[HSE06@PBE] 2H-Te2W, freestanding sheet, 3L: ionisation energy = 4.76 eV
[rev-vdW-DF2] monoclinic NbScSe4 (P2/m), freestanding sheet, 1-layer slab: average DOS within approximately ±0.2 eV of the Fermi level = 0.151 states/eV per atom
[DFT (r2SCAN)] Ga5P4As (Imm2), (100) surface, 3.9 Å film: ionisation energy = 5.81 eV
[GW (G₀W₀@PBE)] t-HfO2, Hf-site Si, doped with 25% silicon and biaxially strained by +3% in the (001) plane: computed largest gap near E_F = 5.446 eV, computed energy gap between occupied and unoccupied states = 5.446 eV; vs lab value: undoped HfO2 (phase not stated): band gap 5.65 eV (indirect)
[DFT (PBE)] trigonal AsGa6P5 (P3m1), neutral Ga vacancy defect (site 6 of 6), 36-atom simulation cell, with respect to the elemental phases (remark: doubtful: it includes the strain energy of another functional's geometry): formation energy E_f = 2.50 eV
[hybrid DFT (HSE06)] CsF2H, film with its surfaces parallel to the (100) planes, thickness: approx. 9 Å, indexing: ordered cell, substitution: Br for outermost F: ionisation energy = 7.13 eV
[HSE06@PBE] ZrSn2S5Se (P3m1), As substituting for S (site 2 of 5), 2.86% As: computed largest gap near E_F = 1.054 eV, computed energy gap between occupied and unoccupied states = 0.589 eV, total spin moment per cell = 0.997 Bohr magnetons, maximum spin magnetic moment on a single atom = 0.167 Bohr magnetons
[DFT-LDA] trigonal Hf4S3SeTe4 (P3m1), freestanding sheet, 1-layer slab: electron work function = 4.99 eV